trigonal TaNbSeSTe$_2$ [P3m1, no. 156], 4 GPa; r²SCAN+D3(BJ); atomic volume 22.2 A^3/atom